With DFT (PBEsol), we obtain for Y5Pt2Ag (I4/mcm, no. 140) (remark: doubtful: it relaxed to a cell whose proportions differ from the given one's by over 8%) a density of states within about 0.4 eV of the Fermi level of 1.031 states/eV per atom.
Calculations on silicon-site titanium in FeSi2 (P4/mmm, no. 123) (1 in every 16 substituted) with r2SCAN meta-GGA yield a density of states within about 0.4 eV of the Fermi level of 0.398 states/eV per atom.
With HSE06 hybrid DFT, we obtain for a neutral copper monovacancy (site 1 of 2) in YCuAl2 (C2/m, no. 12) (supercell size: 36 atoms, reference: pure elements) (remark: doubtful: it includes the strain energy of another functional's geometry) a defect formation energy of 1.83 eV.
Calculations on palladium-site cadmium (15-fold site) in CaPd12 (P6/mmm, no. 191) (2.78% Cd doping) with DFT (PBEsol) yield a density of states within about 0.4 eV of the Fermi level of 1.327 states/eV per atom.
Calculations on MgTe2 (Pnnm, no. 58) with HSE06 hybrid DFT yield a computed smallest direct gap of 1.501 eV.
With r2SCAN meta-GGA, we obtain for Ta3Si5C8 (P3m1, no. 156) an energy of formation of -0.07 eV/atom.
With r2SCAN meta-GGA, we obtain for a neutral molybdenum monovacancy in ZrNbMoIr (F-43m, no. 216) (supercell size: 32 atoms, reference: pure elements) a defect formation energy of 0.85 eV.
Calculations on Ir substituting for Mg in geikielite (MgTiO3) (R-3) (1 in 8) with DFT-LDA (remark: doubtful) yield a computed widest gap near the Fermi level of 1.481 eV. When undoped MgTiO3 (R-3) is measured, the band gap is 3.7 eV (298 K).
With r2SCAN meta-GGA, we obtain for CsBeF3 (P212121, no. 19) a computed band gap of 7.63 eV.
Calculations on PbSnSSe(010) (Cm, no. 8) (8.5 Å thick film) with r2SCAN meta-GGA yield an ionization energy of 5.30 eV.
Calculations on lanthanum-site yttrium in monoclinic LaTaO4 (P21/c, no. 14) (12.5% Y doping) with PBE0 yield a computed widest gap near the Fermi level of 5.852 eV and a computed gap between filled and empty levels of 5.852 eV.
With HSE06 hybrid DFT, we obtain for oxygen-site chlorine (site 2 of 4) in β-Cu3V2O8 (1 in every 16 substituted) (remark: not the ground state; doubtful) a computed widest gap near the Fermi level of 1.748 eV, a computed gap between filled and empty levels of 0.384 eV, a net spin moment of the cell of 5 μB and a largest spin moment on one atom of 0.735 μB. Measurements on undoped Cu3V2O8 (phase not stated) find a band gap of 2.0 eV (indirect).
Calculations on the neutral lithium interstitial in CuBi3O6 (P2/m, no. 10) (supercell size: 40 atoms, reference: pure elements) with MS0 (remark: doubtful: it includes the strain energy of another functional's geometry) yield a defect formation energy of -1.46 eV.
With r2SCAN+rVV10, we obtain for HfCu2 (P6/mmm, no. 191) a density of states within about 0.2 eV of the Fermi level of 0.436 states/eV per atom and a mean Fermi velocity of 4.895 10⁵ m/s.
With MS-B86bl, we obtain for Heusler ScAu2Al(110) (6.9 Å thick film) (remark: doubtful) a density of states within about 0.2 eV of the Fermi level of 0.499 states/eV per atom.
With HSE06 hybrid DFT, we obtain for a (001) film of Mo (about 8 Å thick, with Nb for the outermost Mo) a density of states within about 0.2 eV of the Fermi level of 0.687 states/eV per atom.